Crystal  Space group  Case  Functional  Remark  Result
WOF4(ads) → WOF3(ads) + F(ads) on WSi2(112) (tetragonal, Si termination, H precoverage 7.2 nm⁻²)  -  in-plane cell area 1.24 nm²  harmonic transition-state theory on RPBE//rev-vdW-DF2  the barrier may be too high, as the path starts above the reactants' lowest state; the layer rearranges into a higher form than its reference, and a lower one may exist; may be too fast, as any rise to the separated fragments isn't counted  200 °C forward rate constant, log10(k/s⁻¹) 2.8; 300 °C forward rate constant, log10(k/s⁻¹) 4.5; 400 °C forward rate constant, log10(k/s⁻¹) 5.7
Ge(110) with one H on each top Ge atom  -  etch step Br2(g) → Br (held as an anion, near the surface but with no covalent bond to it) + Br (on the site's own Ge and its neighbour Ge), with the surface's Ge-Ge (the named bond) parted (the first reaction of Br2 near the Ge-Ge chain bond of (*Ge)(*GeH)2GeBr), surface area of 1.36 nm² per cell  transition-state theory on r2SCAN+rVV10  this method missed its lab check on barriers; a lower path may exist; another bond may react more easily  log10 of the rate of passing over the activation barrier in s⁻¹ per available site, gas reactant at 1 Torr, 25 °C -5.4; log10 of the rate of passing over the activation barrier in s⁻¹ per available site, gas reactant at 1 Torr, 250 °C -2.2; log10 of the rate of passing over the activation barrier in s⁻¹ per available site, gas reactant at 1 Torr, 600 °C -0.4; common logarithm of the elementary-step rate constant in s⁻¹ at 25 °C, referenced to the adsorbed state -0.8; common logarithm of the elementary-step rate constant in s⁻¹ at 250 °C, referenced to the adsorbed state 4.9; common logarithm of the elementary-step rate constant in s⁻¹ at 600 °C, referenced to the adsorbed state 7.9
F-terminated monoclinic HfO2(001) (7.6 bridging F/nm²)  -  B atom (bonded to 3 Cl, and to O of the surface) of intact adsorbed BCl3, at a coverage of 0.95/nm²  PBEsol ΔSCF on r2SCAN+rVV10 geometries  not checked against measurements; one of several forms of this termination; the surface is metastable, as it has a lower form; partly dissociated, with a bond stretched by over 18%  B 1s binding energy shift relative to B bonded to 3 Cl in gas-phase BCl3 -1.79 eV
(110) face of rutile GeO2 without adsorbates  -  surface area of 1.07 nm² per cell  HSE06//r2SCAN+rVV10  sensitive to the slab's thickness  valence band edge of the top half of the slab, referenced to the vacuum level -9.13 eV; E_CBM − E_vac for the slab's top half -5.65 eV
GaN (space group P6_3mc) doped with 6.1×10²⁰ cm⁻³ of Bi replacing 1.39% of the N atoms  -  neutral dopants on a regular lattice, r2SCAN cell of the dopant-free crystal, SOC off  LAK on r2SCAN geometries  not checked against measurements  calculated band centre of the Bi p gap band above the VBM 1.02 eV; calculated Bi p in-gap band minimum above the valence-band edge 0.92 eV; calculated upper edge of the Bi p gap level relative to the VBM 1.12 eV; occupancy of the Bi p level in the band gap 100 %; Bi site projection of the Bi p impurity level in the gap 34 %
Rh  Fm-3m  Al_Rh-H_i pair, 108-site cell, d_pair = 2.12 Å, 4 host neighbors in common, CN(H–Rh) = 5  PBEsol on rescaled r2SCAN geometries  not checked against measurements  binding energy (positive for attraction) -0.115 eV
the gas-phase insertion SiH2I2 + GeH2 → GeH3SiHI2  -  -  ωB97M-V//ωB97X-D3(BJ)  -  Eckart tunneling correction factor for the highest transition state at 100 °C 1; Eckart tunneling correction factor for the highest transition state at 200 °C 1; Eckart tunneling correction factor for the highest transition state at 300 °C 1; Eckart tunneling correction factor for the highest transition state at 400 °C 1
beta-Ga2O3  C2/m  F–vacancy defect pair (F_O–Vac_Ga), Ga site with 4 O neighbours at a mean 1.84 Å and O site with 3 Ga neighbours at a mean 1.91 Å, magnetic moment 3 μ_B at q = +1 and 2 μ_B at q = 0, metastable configuration at q = 0  DD-r2SCAN  the spin is unsure; such values missed their lab check  vertical emission energy for radiative capture of an electron by the defect in charge state +1 2.18 eV; vertical optical transition energy for electron ionization at q = 0 5.01 eV
bare Cu(111)  -  Cl atom (bonded to 3 Cu of the surface; one of 2 alike) of the adsorbed product of the step SiH2Cl* → SiH2* + Cl* (earlier: SiH2Cl2 dissociates at its bond to Cl), coverage 1.14 per nm²  PBEsol ΔSCF on r2SCAN+rVV10 geometries  not checked against measurements; the product may have lower forms  Cl 2p3/2 BE shift (after adding the work function of the surface without adsorbates, reference: Cl attached to Si in SiH2Cl2 vapor) -3.21 eV
β-Si3N4  -  Hf–Mg defect pair (Hf_Si–Mg_Si), μ_tot(q = -1) = 1 μB, μ_tot(q = -2) = 0 μB  r²SCAN  -  configuration coordinate displacement ΔQ for the -1/-2 transition 1.39 amu^½ Å; largest atom displacement on changing charge state, -1/-2 0.11 Å
reaction SiH(OSiH3)2-SiH3 + NH2O⁻ (Si-Si cleavage, aqueous, Si native oxide cluster model)  -  with 3 extra explicit water molecules and 1 M etchant, via an associative route  ωB97M-V/C-PCM//B3LYP-D4  this method missed its lab check  Gibbs free energy of association of the separated reactants into the reactant complex at 25 °C 26.2 kJ mol⁻¹; Gibbs energy change from the separated reactants to the first intermediate (adduct) at 25 °C -25.8 kJ mol⁻¹; ΔG‡ of TS2 (Si–Si scission, 25 °C) measured from the separated reactants -3.1 kJ mol⁻¹; relative free energy of the bond-cleaved second intermediate bearing a new group on its center (25 °C, sum of isolated reactants set to zero) -19.6 kJ mol⁻¹; Gibbs free energy change at 25 °C from the isolated reactants to the third transition state (transfer of hydrogen) 3.9 kJ mol⁻¹; relative free energy of the product complex (PC) at 25 °C, with the sum of the isolated reactants set to zero -133.7 kJ mol⁻¹
reaction SiH3CH3* → CH3* + SiH3* on Si-terminated tetragonal MoSi2(112) precovered with 3.6 (Cp) per nm²  -  in-plane cell area 1.65 nm²  harmonic transition-state theory on optB88-vdW//rev-vdW-DF2  the same calculation in rev-vdW-DF2 missed its lab check on clean surfaces' barriers; the layer rearranges into a higher form than its reference, and a lower one may exist; the barrier may be too high, as the path starts above the reactants' lowest state; the search may have missed a lower arrangement of the layer  log₁₀(k_−1/s⁻¹), reverse step, per site with θ = 1 for each reacting adsorbate, T = 300 °C -8.8
aqueous-phase oxidation of Ga(OH)2(H2O)-SbH2 (a model cluster for GaSb) with Br2 at the Ga-Sb bond  -  multistep oxidation in 1 M etchant with 3 extra explicit solvent waters  LC-ωPBE-D3(BJ)/SMD//B3LYP-D4  this method missed its lab check; includes the metal's uptake of water; the metal may hold too few waters  ΔG_INT1 vs. separate reactants (oxidant split, bond unbroken, no new ligand other than H2O on the metal, 25 °C) -191.2 kJ mol⁻¹; G(INT2) − G(separated reactants), bond intact, oxidant split, no new ligand other than H2O on the metal, 25 °C -219.8 kJ mol⁻¹; relative free energy of the product complex (PC) at 25 °C, with the sum of the isolated reactants set to zero -280.3 kJ mol⁻¹
InGaZnO4  P2/m  Ir on Ga's site, Ga and Zn ordered in rows, charge 0, spin 1, about Cs symmetry, nucleus: Ir with 5 O at 2.02 to 2.10 Å, part of the defect and with the most spin  HSE06  transition-metal guests' couplings missed their lab check; much of the isotropic part may be the PAW potential's error; the PAW potential made test molecules' isotropic parts too large; the orbital term is left out, and may be large; the isotropic part lacks core polarization; in a test radical the isotropic part was over 25% off the all-electron value  ¹⁹³Ir isotropic hyperfine coupling constant A_iso -56.8 MHz
polar orthorhombic (Pca21) HfO2 with La on 6.25% of the cation sites and compensating vacancies on 1.56% of the O sites  -  clamped to the polar phase's (001) plane at -1% biaxial strain, in its own lowest orientation, one quasi-random Hf30La2O63 cell  r2SCAN+rVV10  -  ECN of La 6.5; average bond distance of La to its bonded neighbors 2.381 Å; ECN of Hf 6.7; average bond distance of Hf to its bonded neighbors 2.122 Å; ECN of O 3.3; average bond distance of O to its bonded neighbors 2.126 Å
O3* → O2* + O* on Ir(211) precovered with 1.8 CH2CHCH2/nm²  -  in-plane cell area 1.09 nm²  harmonic transition-state theory on RPBE//rev-vdW-DF2  no saddle, as the path falls straight to the products  log₁₀(k_−1/s⁻¹), reverse step, per site with θ = 1 for each reacting adsorbate, T = 300 °C -10.6; log10 of the reactive uptake coefficient at 300 °C, excluding site blocking by the layer 0.0